DFT results

compound & space group & system & theory & result \\
\hline
tetragonal Sc$_{5}$ZrIn$_{4}$ & No. 123 & neutral In$_{\mathrm{Zr}}$, 40-atom cell & r2SCAN+D3(BJ) & density of states within about 0.4 eV of the Fermi level 0.808 states/eV per atom \\
(100)-oriented tetragonal CaCuAl surface & No. 139 & 4.3 Å film & MACE-MPA-0 (machine-learned potential) & surface energy 0.81 J/m2 \\